We ran DFT-r2SCAN on Gd₄Ru₆O₁₉ [I23, #197] and found that its plasma frequency is 0.81 eV, its rms Fermi velocity is 1.15 ×10⁵ m/s, its resistivity times mean free path is 97.9 ×10⁻¹⁶ Ω m² and its spin polarisation of current is -100 %.
When Sr₂Ni₃Sn₅ [Ibam, #72] is calculated with DFT-r2SCAN, the electrons per atom (filled shells, Ni 3d) is 9.0, the band centre from the Fermi level (filled shells, Ni 3d) is -1.73 eV, the electrons per atom (filled shells, Sn 5s) is 1.5, the band centre from the Fermi level (filled shells, Sn 5s) is -7.48 eV, the electrons per atom (filled shells, Sn 5p) is 3.0 and the band centre from the Fermi level (filled shells, Sn 5p) is -2.90 eV.
We ran DFT-r2SCAN on Ca3Pt2Au [P4/mmm] and found that its absorption of a small sphere in water (400 to 700 nm) is 31 μm²/μm³ and its absorption of a small sphere in water (700 to 1350 nm) is 3.9 μm²/μm³.
When Sr₂ZnNbO₆ [P2₁/c, #14] is calculated with DFT-r2SCAN, the formation energy is -2.66 eV per atom.